compound  case  theory  remark  real wavenumber along the path with the sheet held still [cm-1]
one Ar atom on free-standing monolayer h-BN with a ten-atom hole (two fused rings) whose 8 rim atoms each carry one H  at the saddle point for crossing the sheet, with one of the relaxed defect's two inequivalent sides defined as upper  r2SCAN+rVV10  within the noise  47